We ran DFT (r2SCAN) on CuPd$_{5}$Mn$_{4}$ (Pmmm) (remark: metallic, and in good metals electrons carry most of the heat) and found that its K/μ is 2.18, its longitudinal speed of sound is 5.03 km s⁻¹, its transverse speed of sound is 2.68 km s⁻¹, its average sound velocity is 2.99 km s⁻¹, its Debye temperature θ$_{D}$ is 366 K and its lower limit of lattice thermal conductivity is 0.98 W m-1 K-1.

When Sn$_{3}$InPt$_{2}$Ca$_{2}$ (Cm) is calculated with DFT (r2SCAN) (remark: metallic, and in good metals electrons carry most of the heat), the K/μ is 2.05, the longitudinal speed of sound is 3.75 km s⁻¹, the transverse speed of sound is 2.04 km s⁻¹, the average sound velocity is 2.28 km s⁻¹, the Debye temperature θ$_{D}$ is 239 K and the lower limit of lattice thermal conductivity is 0.54 W m-1 K-1.

We ran r2SCAN+U on CrBaLiF$_{6}$ (P2$_{1}$/c) and found that its K/μ is 1.92, its longitudinal speed of sound is 4.02 km s⁻¹, its transverse speed of sound is 2.23 km s⁻¹, its average sound velocity is 2.48 km s⁻¹, its Debye temperature θ$_{D}$ is 311 K and its lower limit of lattice thermal conductivity is 0.84 W m-1 K-1.

When SnIn$_{2}$Pd$_{4}$Ba (R$\bar{3}$m) is calculated with DFT (r2SCAN) (remark: metallic, and in good metals electrons carry most of the heat), the K/μ is 3.43, the longitudinal speed of sound is 3.33 km s⁻¹, the transverse speed of sound is 1.53 km s⁻¹, the average sound velocity is 1.72 km s⁻¹, the Debye temperature θ$_{D}$ is 183 K and the lower limit of lattice thermal conductivity is 0.45 W m-1 K-1.

We ran r2SCAN+U on CoRh2GeO6 (R3) and found that its K/μ is 2.30, its longitudinal speed of sound is 7.14 km s⁻¹, its transverse speed of sound is 3.75 km s⁻¹, its average sound velocity is 4.19 km s⁻¹, its Debye temperature θ$_{D}$ is 575 K and its lower limit of lattice thermal conductivity is 1.7 W m-1 K-1.

When La4TeSeS2 (P2/m) is calculated with r2SCAN+rVV10 (remark: metallic, and in good metals electrons carry most of the heat), the K/μ is 2.00, the longitudinal speed of sound is 4.52 km s⁻¹, the transverse speed of sound is 2.47 km s⁻¹, the average sound velocity is 2.76 km s⁻¹, the Debye temperature θ$_{D}$ is 270 K and the lower limit of lattice thermal conductivity is 0.57 W m-1 K-1.

When V$_{2}$Sc$_{2}$Ge$_{2}$N (I4/mmm) is calculated with DFT (r2SCAN) (remark: metallic, and in good metals electrons carry most of the heat), the K/μ is 1.52, the longitudinal speed of sound is 6.27 km s⁻¹, the transverse speed of sound is 3.71 km s⁻¹, the average sound velocity is 4.11 km s⁻¹, the Debye temperature θ$_{D}$ is 488 K and the lower limit of lattice thermal conductivity is 1.2 W m-1 K-1.

We ran DFT (r2SCAN) on TaZr$_{4}$C$_{4}$ (I4/m) (remark: metallic, and in good metals electrons carry most of the heat) and found that its K/μ is 1.58, its longitudinal speed of sound is 6.92 km s⁻¹, its transverse speed of sound is 4.06 km s⁻¹, its average sound velocity is 4.50 km s⁻¹, its Debye temperature θ$_{D}$ is 555 K and its lower limit of lattice thermal conductivity is 1.4 W m-1 K-1.